Computed values

Ti2NbRu3 (P4/mmm), Pd substituting for Ru (site 3 of 4), 8.33% Pd | r2SCAN | average DOS within approximately ±0.4 eV of the Fermi level 0.723 states/eV per atom